Calculated properties

SnSe₃ (#11), (001) surface plane by r2SCAN+rVV10 -> specific surface energy 0.24 J/m²
Rh₂Zn₃Sn₂ (#194), (101̄3) surface plane by r2SCAN -> specific surface energy 1.05 J/m²
FeSi-type rhenium monosilicide, (210) surface plane by PBEsol -> specific surface energy 2.81 J/m²
Cs₂Ba₂(CO₃)₃ (#199), (100) surface plane by r2SCAN+rVV10 -> specific surface energy 0.54 J/m²
Cu2Sb-type MnAlGe (P4/nmm), (110) surface by r2SCAN -> specific surface energy 1.27 J/m²
Zr₂Ni₂In (#127), (201) surface plane, without spin polarization by r2SCAN -> specific surface energy 1.70 J/m²
Mg6MnO8 (Fm-3m), (100) surface by r2SCAN+U+rVV10 -> specific surface energy 1.32 J/m²
Fe₈PdGa₇Te₈O₄₈ (#5), (001) surface plane by r2SCAN -> specific surface energy 0.92 J/m²
Pd₇Ag₆ (#166), (0001) surface plane by r2SCAN -> specific surface energy 1.12 J/m²
Cu2Ga2TeS3 (C2), (20-1) surface by r2SCAN -> specific surface energy 0.44 J/m²
Mg₂ZnO₃ (#71), (130) surface plane by r2SCAN -> specific surface energy 0.99 J/m²
InSbTe₃ (#11), (001) surface plane by r2SCAN+rVV10 -> specific surface energy 0.16 J/m²
LaY₇Cr₈Te₈O₄₈ (#2), (101̄1) surface plane by r2SCAN+U (remark: may be polar) -> specific surface energy 1.32 J/m²
LaSnH (#63), (111) surface plane by r2SCAN -> specific surface energy 0.82 J/m²
Tb₅SiSe₅ (#12), (101) surface plane by r2SCAN+rVV10 -> specific surface energy 0.80 J/m²
Sr₂Si₅N₈ (#31), (001) surface plane by r2SCAN (remark: may be polar) -> specific surface energy 2.21 J/m²
ZrTe4 (P4/mcc), (110) surface by r2SCAN+rVV10 -> specific surface energy 0.28 J/m²
Nb₆Zn₇ (#166), (011̄8) surface plane by r2SCAN -> specific surface energy 2.23 J/m²
NaSbP₂S₆ (#4), (001) surface plane by r2SCAN+rVV10 -> specific surface energy 0.28 J/m²
BaCu2In5 (Immm), (100) surface by r2SCAN -> specific surface energy 0.66 J/m²
YCuOSe (#129), (001) surface plane by r2SCAN (remark: may be polar) -> specific surface energy 1.63 J/m²
Ta₅Ru (#12), (201̄) surface plane by r2SCAN -> specific surface energy 2.71 J/m²
Cu₂Al₂TeS₃ (#5), (111̄) surface plane by r2SCAN -> specific surface energy 0.49 J/m²
ScAuAl₂ (#63), (021) surface plane by r2SCAN+rVV10 -> specific surface energy 1.59 J/m²